We ran LAK on r2SCAN geometries on a Ga atom (neighbours O at 1.81, 1.87 and 1.87 Å; nearest metal Ga at 2.92 Å; 2.26 Å from the defect) with the most spin in its sphere at an O vacancy holding one H (charge 0; as H on metal; the missing O was bonded to 2 Ga and 1 Zn; nearest metals Ga at 1.7 Å, Zn at 2.0 Å, Ga at 2.3 Å, Zn at 3.0 Å and Zn at 3.4 Å) in amorphous InGaZnO4 with a low mass density of 5.24 g cm⁻³ (remark: not checked against measurements; a learned potential made the glass; it may ionize in a larger cell; the isotropic part lacks core polarization; this form is never the stable one in HSE06) and found that its Fermi contact term of the ⁶⁹Ga nucleus is 1010 MHz, its ⁶⁹Ga hyperfine tensor eigenvalue closest to zero is 952 MHz, its principal ⁶⁹Ga hyperfine coupling constant of intermediate magnitude is 954 MHz and its ⁶⁹Ga hyperfine principal value (largest in magnitude) is 1123 MHz.

We ran HSE06 on r2SCAN geometries on a Ga atom (neighbours O at 1.83, 1.86, 1.87 and 1.88 Å; nearest metal Zn at 3.02 Å; 4.62 Å from the defect) at an O vacancy (charge +1; the missing O was bonded to 2 Ga and 1 Zn; nearest metals Ga at 1.9 Å, Zn at 2.5 Å, Zn at 2.9 Å, Ga at 3.2 Å and Ga at 3.5 Å) in amorphous Ga-Zn oxide (Ga:Zn = 2:1) (remark: not checked against measurements; a learned potential made the glass; this method's Ga and In couplings were 30 to 70% too small in two measured radicals; the isotropic part lacks core polarization; this form is never the stable one in HSE06) and found that its Fermi contact term of the ⁶⁹Ga nucleus is 236 MHz, its ⁶⁹Ga hyperfine tensor eigenvalue closest to zero is 228 MHz, its principal ⁶⁹Ga hyperfine coupling constant of intermediate magnitude is 229 MHz and its ⁶⁹Ga hyperfine principal value (largest in magnitude) is 251 MHz.